First-principles data

HfZrN2 (P4/mmm) | rVV10 (remark: doubtful: it includes the strain energy of another functional's geometry) | formation enthalpy: -1.76 eV/atom
Ti3VMn4B4 (Amm2) | SevenNet-l3i5 (machine-learned potential) | formation enthalpy: -0.48 eV/atom
claudetite (arsenic trioxide) | PBE+D3(BJ) | formation enthalpy: -1.19 eV/atom [measured: formation enthalpy -654.8 kJ/mol (monoclinic (claudetite), 298 K)]
BaSr2Co3O6 (C2) | LDA | formation enthalpy: -1.93 eV/atom
MoReS4 (Pm), 2D form, 1 ML | vdW-DF-cx | formation enthalpy: -0.74 eV/atom
NbWMoS6 (Cm) | MACE-MPA-0 (machine-learned potential) (remark: doubtful: it includes the strain energy of another functional's geometry) | formation enthalpy: -0.86 eV/atom
MgHfO3 (C2/m) | MACE-MPA-0 (machine-learned potential) | formation enthalpy: -3.31 eV/atom
Ni2GeSi (Pmc2_1) | PET-OMat-S (machine-learned potential) | formation enthalpy: -0.36 eV/atom
Sc4O3S3 (R32) | LDA (remark: doubtful: it includes the strain energy of another functional's geometry) | formation enthalpy: -2.78 eV/atom
CaAl2Si2 (P-3m1) | LDA (remark: doubtful: it includes the strain energy of another functional's geometry) | formation enthalpy: -0.35 eV/atom
boron arsenide (BAs) (P6_3/mmc) | LDA | formation enthalpy: 0.44 eV/atom
Ca3SnTa4O14 (R-3m) | LDA (remark: doubtful: it includes the strain energy of another functional's geometry) | formation enthalpy: -3.18 eV/atom
Zn4TeSe3 (P-43m) | RPBE (remark: doubtful: it includes the strain energy of another functional's geometry) | formation enthalpy: -0.62 eV/atom
Sn4Se2TeS (C2/m) | PET-OMat-S (machine-learned potential) | formation enthalpy: -0.38 eV/atom
Zr5AlSn3 (P6_3/mcm) | rVV10 (remark: doubtful: it includes the strain energy of another functional's geometry) | formation enthalpy: -0.55 eV/atom
ScTaB2 (Pmn2_1) | PET-OMAD-S (machine-learned potential) | formation enthalpy: -0.71 eV/atom
chalcopyrite cadmium germanium arsenide (I-42d) | r2SCAN (remark: doubtful: it includes the strain energy of another functional's geometry) | formation enthalpy: -0.15 eV/atom [measured: formation enthalpy -64.8 kJ/mol]
CsK3Ag4O4 (Imm2) | PBEsol | formation enthalpy: -0.78 eV/atom
Al5Ga3PAs7 (Cm) | PBE | formation enthalpy: -0.44 eV/atom
α-quartz-type GaAsO4 (P3121) | PBEsol | formation enthalpy: -1.54 eV/atom [measured: formation enthalpy -1.739 eV/atom (298 K)]
Sc2InAl2N5 (Imm2) | PBE (remark: doubtful: it includes the strain energy of another functional's geometry) | formation enthalpy: -1.07 eV/atom
ZrTaC2 (P4/mmm) | MACE-MPA-0 (machine-learned potential) | formation enthalpy: -0.78 eV/atom
TiSnS2Se2 (Pm), 2D form, 1 ML | optB88-vdW (remark: doubtful: it includes the strain energy of another functional's geometry) | formation enthalpy: -0.75 eV/atom
scandium(III) telluride (Sc2Te3) (R-3m), 2D form, 1 ML | r2SCAN+rVV10 (remark: doubtful: it includes the strain energy of another functional's geometry) | formation enthalpy: -1.33 eV/atom